an O vacancy with added N near the interface of amorphous Al2O3 on amorphous InGaZnO4, 5.1 Å into the amorphous Al2O3 from interface 2 | DFT (r2SCAN) (remark: one site in one model; includes a wider rearrangement of the stack; an unsure charge correction; the same calculation in HSE06 missed its lab check) | (+4/+2) charge transition level above the VBM of amorphous InGaZnO4 0.90 eV
interstitial H near a-SiO2 on a-InGaZnO4, model 2, 5.0 Å from interface 2 in a-SiO2, bonded to 1 O for q = +1 and to 1 Si for q = -1 | HISS (remark: one site in one model; a metastable level in HSE06; the same calculation in HSE06 missed its lab check) | (0/-1) charge transition level above the VBM of amorphous InGaZnO4 2.44 eV
interstitial H near the interface of amorphous HfO2 on amorphous InGaZnO4, 5.4 Å into the amorphous InGaZnO4 from interface 2, bonded to 1 O at charge +1, bonded to 1 O at charge -1 | hybrid DFT (HSE06) (remark: one site in one model; a metastable level; the glass itself may hold the carrier; the H stays a proton, with its electrons on the stack's own atoms; this method missed its lab check) | (0/-1) charge transition level above the VBM of amorphous InGaZnO4 2.35 eV | (0/-1) charge transition level below the CBM of amorphous InGaZnO4 0.27 eV | (0/-1) charge transition level above the VBM of amorphous HfO2 1.80 eV | (0/-1) charge transition level below the CBM of amorphous HfO2 3.76 eV